formula	space group	method	states at the Fermi level [per eV per atom]
Co3Ir	Pnma, no. 62	r2SCAN	0.74
RbFeVSe3	P21/m	r2SCAN	0.22
LaRu2SbN	Cmcm, no. 63	r2SCAN	0.34
Ta2Ru5Rh	Pbam, no. 55	r2SCAN	0.99
La2IrPt3As4	P-4m2, no. 115	r2SCAN	0.31
LaCu2In2	C2/m, no. 12	r2SCAN	0.52
Ta3Co3C	Fd-3m, no. 227	r2SCAN	0.95
YNi4In8	I4/mmm, no. 139	r2SCAN	0.38